Simulation summary

[r²SCAN+U+rVV10 shifted to the HSE06 gap] HgFeCl2 [C2/m]: 589 nm index of refraction with vibration direction nearly normal to (001) = 2.12, refractive index n at 3° from [100] (λ = 589 nm) = 2.71, b-axis refractive index at 589 nm = 2.83